Simulation summary

Crystal  Symmetry  Case  Method  Remark  Result
zinc-blende BP  -  Ca replacing B (Ca_B), optimal growth conditions for doping, Ca at -1.84 eV and B at -0.26 eV on a chemical-potential scale where the pure elements are 0  r2SCAN with HSE06 band edges  not converged with the cell's size; not checked against measurements  defect formation energy at the valence band maximum (q = +1) 6.36 eV; defect formation energy at the valence band maximum (q = 0) 7.28 eV; defect formation energy at the valence band maximum (q = -1) 8.82 eV; formation energy ΔEf with the Fermi level at the center of the bandgap 7.28 eV
wurtzite BeO  -  Nb replacing Be (Nb_Be), optimal growth conditions for doping, Nb at 0 eV and Be at -1.51 eV on a chemical-potential scale where the pure elements are 0  r2SCAN with HSE06 band edges  not converged with the cell's size; an unsure finite-size correction; not checked against measurements  defect formation energy at the valence band maximum (q = +3) -5.73 eV; defect formation energy at the valence band maximum (q = +2) -3.05 eV; defect formation energy at the valence band maximum (q = -3) 31.96 eV; defect formation energy at the valence band maximum (q = -4) 41.15 eV; defect formation energy at the valence band maximum (q = -5) 51.22 eV
ScAl7N8  Cm  Pt on Al's site, an ordered alloy, on the 2a site with 4 N neighbours at a mean 1.91 Å, in the growth that favours it most, with chemical potentials relative to the elements of -0.39 eV for Pt and -2.23 eV for Al  r2SCAN with HSE06 band edges  the host itself is unstable; the chemical potentials are unsure; an unsure finite-size correction; not checked against measurements  defect formation energy at the valence band maximum (q = +3) 2.12 eV; defect formation energy at the valence band maximum (q = -3) 15.61 eV
Mg3CdTe4  P-43m  Au on Mg's site, an ordered alloy, with chemical potentials relative to the elements of 0 eV for Au and 0 eV for Mg  r2SCAN+rVV10 with HSE06 band edges  not checked against measurements  defect formation energy at the valence band maximum (q = +2) 2.85 eV; defect formation energy at the valence band maximum (q = +1) 2.74 eV; defect formation energy at the valence band maximum (q = -1) 4.13 eV; formation energy ΔEf with the Fermi level at the center of the bandgap 2.76 eV
Al₂MgO₄ spinel  Fd3̄m, cubic  Ag interstitial defect (Agᵢ), under the most favourable growth conditions for the dopant, Δμ_Ag = 0 eV relative to the elemental phase  r2SCAN with HSE06 band edges  a lower state may be missing; not checked against measurements  defect formation energy at the valence band maximum (q = +2) 1.30 eV; defect formation energy at the valence band maximum (q = +1) 3.01 eV; defect formation energy at the valence band maximum (q = -1) 15.85 eV; formation energy ΔEf with the Fermi level at the center of the bandgap 6.60 eV
wurtzite CdS  P63mc  I on S's site, in the growth that favours it most, with chemical potentials relative to the elements of -1.06 eV for I and -1.57 eV for S  r2SCAN+rVV10 with HSE06 band edges + a hydrogenic model with r2SCAN's band mass  not converged with the cell's size; not checked against measurements  defect formation energy at the valence band maximum (q = 0) 0.85 eV
rhombohedral Sb2Te3  R-3m  Bi on Te's site, on the 6c site with 3 Sb neighbours at a mean 3.00 Å, in the growth that favours it most, with chemical potentials relative to the elements of -0.34 eV for Bi and -0.22 eV for Te  r2SCAN+rVV10 with HSE06 band edges  an unsure finite-size correction; not checked against measurements  defect formation energy at the valence band maximum (q = -1) 0.55 eV; formation energy ΔEf with the Fermi level at the center of the bandgap 0.33 eV
rhombohedral Bi₂Se₃  -  Au replacing Bi (Au_Bi), optimal growth conditions for doping, Au at -0.18 eV and Bi at -1.09 eV on a chemical-potential scale where the pure elements are 0  r2SCAN+rVV10 with HSE06 band edges  not checked against measurements  defect formation energy at the valence band maximum (q = +4) 1.44 eV; defect formation energy at the valence band maximum (q = +2) 0.74 eV; defect formation energy at the valence band maximum (q = +1) 1.13 eV; defect formation energy at the valence band maximum (q = 0) 1.18 eV; defect formation energy at the valence band maximum (q = -1) 1.64 eV; defect formation energy at the valence band maximum (q = -2) 1.71 eV